ωB97X-D3(BJ) run on gaseous Se(CF3)⁺, triplet, cation of: (trifluoromethyl)selenium finished: Se-C distance = 2.071 Å
PBE0-D3(BJ) run on gaseous SeMe2 finished: Se-C distance (centre to ligand) = 1.939 Å, intrinsic atomic orbital charge on the central Se = 0.15 e, Bader charge on the central Se = 0.18 e